Computed values

Calculations on Nb on Hf's site next to interstitial H in monoclinic HfO2 (space group P21/c) (charge +1, spin 1/2, about C1 symmetry, nucleus: Nb with 7 O at 2.05 to 2.20 Å and 1 H at 2.33 Å, part of the defect and with the most spin) with DD-PBE0 on HSE06 geometries (remark: transition-metal guests' couplings missed their lab check; the orbital term is left out, and may be large) yield an axial part (A∥ − A_iso)/2 of the niobium-93 hyperfine tensor of -102 MHz.